Calculations on an O vacancy with added 2 H near the interface of amorphous Al2O3 on β-Ga2O3(-201) (1.1 Å into the amorphous Al2O3 from interface 1) with HSE (remark: one site in one model; a lower structure may be missing; includes a wider rearrangement of the stack; not checked against measurements) yield a binding energy (positive if bound) relative to 2 separate atoms of interstitial H 5.3 Å into the amorphous Al2O3 (Fermi level at mid-gap of β-Ga2O3) of -3.21 eV.